First-principles data

formula; system; method; remark; work function change upon coating [eV]
pristine Ni(111); ordered monolayer of the thiol C6H6S (R-SH → RS* + ½ H2, R = phenyl), packing density 3.21 molecules/nm², 1 per supercell; BEEF-vdW on rev-vdW-DF2 geometries; "this kind of calculation missed its lab check; such changes were mostly too negative; a ring has leant over, and binds through its carbons"; -1.42